Within HSE06, C on N's site with added H near the interface of Al2O3 on GaN(0001) (1.5 Å into the GaN from interface 1, the Ga face, (0001), of GaN against Al2O3) (remark: one site in one model; its depth differs with its charge; not checked against measurements) is found to have a H binding energy at fixed charge state q = +1 (free-atom reference, positive = bound) of 3.89 eV, a H binding energy at fixed charge state q = 0 (free-atom reference, positive = bound) of 3.87 eV, an energy released on binding a free H atom with the Fermi level in the middle of the GaN band gap of 3.03 eV and a binding energy with respect to free atomic hydrogen for a Fermi level at the GaN conduction-band edge (positive means favourable) of 1.42 eV.

the N_C–H complex near the interface between SiO2 and the polar faces of 4H-SiC (3.9 Å deep in 4H-SiC, interface 1, Si-face (0001) 4H-SiC/SiO2) was studied in r2SCAN (remark: one site in one model; the passivant doesn't stay bonded at the defect; its depth differs with its charge; not checked against measurements), where its Eb(H) (free-atom reference, EF = EV of 4H-SiC, positive if bound) equals 1.03 eV.

Within HISS, F on N's site with added H near the interface of Si3N4 on the polar faces of GaN (Si3N4/GaN interface 1, gallium-polar (0001) orientation of the GaN, 3.2 Å into the GaN) (remark: one site in one model; not checked against measurements) is found to have a H binding energy at fixed charge state q = +1 (free-atom reference, positive = bound) of 2.76 eV, an energy released on binding a free H atom with the Fermi level in the middle of the GaN band gap of 1.65 eV and a binding energy with respect to free atomic hydrogen for a Fermi level at the GaN conduction-band edge (positive means favourable) of 1.56 eV.

Within r2SCAN, N_O with added H near the a-Al2O3/a-InGaZnO4 interface (2.7 Å from interface 2 on the amorphous InGaZnO4 side) (remark: one site in one model; the defect moves or rebonds away from this site; an unsure charge correction; the passivant doesn't stay bonded at the defect; a nearby site is lower; a lower state of another sort isn't counted; includes a wider rearrangement of the stack; not checked against measurements) is found to have a H binding energy at fixed charge state q = +5 (free-atom reference, positive = bound) of 3.16 eV and a H binding energy with EF at the valence band edge of a-InGaZnO4 (free-atom reference, positive = bound) of 4.07 eV.